[GGA-PBE] tetragonal Co2 P1 Ta1 [I4_1/amd, #141]: total magnetic moment per atom = 0.0 μB/atom
[HSE06@PBE] WMo3Se8 [P-6m2]: computed Eg (direct) = 1.938 eV
[HSE06@PBE] orthorhombic As1 Ga2 In2 P3 [Pmm2, #25], ε_[100] = +1%, uniaxial: computed Eg (direct) = 1.346 eV
[r²SCAN] tetragonal S4 Sc1 Si4 V2 Y1 [I4mm, #107], (001) plane strained biaxially by +1.6%: D(E) averaged from about 0.4 eV below to about 0.4 eV above EF = 0.432 states/eV per atom, E(ε) − E(0) = 5.983 meV per atom, average of the two in-plane principal stresses (tension taken as positive) = 3.716 GPa
[GGA-PBEsol] tetragonal Br1 La1 S4 Sc2 [P4/mmm, #123], under +1.5% shear between [001] and [100]: conduction-band effective mass = 0.72 mₑ
[GGA-PBE] orthorhombic Al1 Bi1 In1 P1 [Pmm2, #25]: ΔEf = -0.1 eV atom⁻¹
[GGA-PBE] RuPb2TaO6 [Fm-3m]: D(E) averaged from about 0.2 eV below to about 0.2 eV above EF = 0.333 states/eV per atom, spin polarisation near the Fermi level = -81.51 %, maximum atom-resolved spin moment = 0.759 μ_B
[GGA-PBEsol] SnGeSi2O8 [Imm2]: lowest optical-branch frequency at the BZ center (negative for an imaginary mode) = 114.4 cm^-1, mean electronic dielectric constant ε∞ = 3.958, zero-frequency electronic refractive index (directional average) = 1.989